Simulation summary

compound, symmetry, system, experiment, functional, remark, result
Ta2NbN3, #38, "(010)-oriented surface, 8.8 Å thick layer", -, PBE, -, density of states within about 0.2 eV of the Fermi level 0.500 states/eV per atom
SiC, #40, "(100)-oriented surface, 8.6 Å thick layer", "SiC (cubic, F-43m): ionisation energy 7 eV (photoemission threshold)", AM05, -, ionization potential 4.92 eV
CdO, P42/mnm, "(100) surface, 12.2 Å film", -, PBEsol, -, ionization potential 5.67 eV
Ge5C, #189, "arsenic at the carbon position, with 16.7% arsenic", -, r2SCAN, doubtful, density of states within about 0.4 eV of the Fermi level 0.123 states/eV per atom